DFT results

r2SCAN+rVV10 gives SnO in Pbcm a ⟨q_Bader⟩(Sn) of 1.34 e and a ⟨q_Bader⟩(O) of -1.34 e.

DFT (r2SCAN) gives Mg3ScS4 in #65 a C44 of 43.3 GPa, a C55 of 62.8 GPa and a C66 of 43.6 GPa.

r2SCAN+rVV10 gives Na3AlBi2 in #72 a theoretical energy band gap of 0.7 eV.

DFT (r2SCAN) gives ScTi3Ru4 in #47 a ΔEf of -0.8 eV atom⁻¹.

DFT (r2SCAN) predicts that Rh4CuAl3 in #47 has an imaginary dielectric function ε2 (interband only) at 0.5 eV of 46, an imaginary dielectric function ε2 (interband only) at 0.75 eV of 31, an imaginary dielectric function ε2 (interband only) at 1 eV of 29, an imaginary dielectric function ε2 (interband only) at 1.25 eV of 23, an imaginary dielectric function ε2 (interband only) at 1.5 eV of 24 and an imaginary dielectric function ε2 (interband only) at 2 eV of 21.

DFT (r2SCAN) gives VCr2Si in #131 a ΔEf of -0.3 eV atom⁻¹.

DFT (r2SCAN) predicts that TlAgMg2S4 in #121 has a ΔEf of -0.9 eV atom⁻¹.

r2SCAN+rVV10 predicts that CdPuCl6 in #12 has a volume of 27 Å³ per atom.

DFT (r2SCAN) gives Sc3FeCo2 in #123 a ⟨V_Bader⟩(Sc) of 11.1 Å³, a ⟨V_Bader⟩(Fe) of 22.5 Å³ and a ⟨V_Bader⟩(Co) of 20.6 Å³.

DFT (r2SCAN) gives Mn2RuRh in #123 an absorption cross section per unit volume of a small sphere in water from 400 to 700 nm of 13 μm²/μm³ and an absorption cross section per unit volume of a small sphere in water from 700 to 1350 nm of 3.9 μm²/μm³.

DFT (r2SCAN) gives PbCuTe2O7 in #57 a magnitude of the spin contribution to the copper magnetic moment in the presence of SOC of 0.66 μ_B.

r2SCAN+rVV10 predicts that PuSnAsO in R-3m has a nearest-neighbour bond length d(Pu–O) of 2.31 Å and a nearest-neighbour bond length d(Sn–As) of 2.72 Å.